Formula & Space group & Theory & Result \\
\hline
SrMgAl4 & P6/mmm & PET-MAD-S 1.6 (machine-learned potential) & stiffness matrix element C44 26.31 GPa; Poisson's ratio (Voigt–Reuss–Hill average) 0.247; longitudinal wave velocity of the polycrystalline aggregate 5.520 km/s; transverse acoustic velocity v$_{T}$ in polycrystalline form 3.199 km/s; θ$_{D}$^el 375.2 K \\
Sc$_{2}$Ge & P$\bar{3}$m1, #164 & HSE06+D3(BJ) & stiffness matrix element C44 7.08 GPa \\
BaHfAs$_{2}$ & R$\bar{3}$m, #166 & SevenNet-0 (machine-learned potential) & stiffness matrix element C44 31.07 GPa; Poisson's ratio (Voigt–Reuss–Hill average) 0.323; longitudinal wave velocity of the polycrystalline aggregate 3.541 km/s; transverse acoustic velocity v$_{T}$ in polycrystalline form 1.810 km/s; θ$_{D}$^el 200.5 K \\
RbBeP & P6$_{3}$/mmc, #194 & PET-OMAD-S (machine-learned potential) & stiffness matrix element C44 22.28 GPa; Poisson's ratio (Voigt–Reuss–Hill average) 0.174; longitudinal wave velocity of the polycrystalline aggregate 5.279 km/s; transverse acoustic velocity v$_{T}$ in polycrystalline form 3.317 km/s; θ$_{D}$^el 389.7 K \\